Ba16Hf7RuO32 [P4/mmm, No. 123]; PBEsol; shear modulus: 60 GPa; Young's modulus: 155 GPa
FeCo2 [P4/mmm]; r2SCAN; shear modulus: 113 GPa; Young's modulus: 286 GPa
AuCd5 [P-62m, No. 189]; r2SCAN; shear modulus: 16 GPa; Young's modulus: 44 GPa
La3Nb2N6 [I4/mmm, No. 139]; r2SCAN; shear modulus: 83 GPa; Young's modulus: 213 GPa
TiCoPt [I4mm, No. 107]; r2SCAN; shear modulus: 60 GPa; Young's modulus: 163 GPa
HgCd2Se3 [Cc, No. 9]; r2SCAN; shear modulus: 15 GPa; Young's modulus: 40 GPa
CsPd2Te3 [P-3m1, No. 164]; r2SCAN; shear modulus: 10 GPa; Young's modulus: 25 GPa
Cu2HgSiSeS3 [Cm]; r2SCAN+rVV10; shear modulus: 28 GPa; Young's modulus: 76 GPa
ErMoF6 [P312, No. 149]; r2SCAN+U; shear modulus: 22 GPa; Young's modulus: 57 GPa
Ti3Zn3C [Fd-3m]; r2SCAN; shear modulus: 98 GPa; Young's modulus: 239 GPa
Bi2Ti4O11 [C2/c, No. 15]; r2SCAN; shear modulus: 68 GPa; Young's modulus: 172 GPa
TiSCl [Pmmn, No. 59]; r2SCAN+rVV10; shear modulus: 27 GPa; Young's modulus: 63 GPa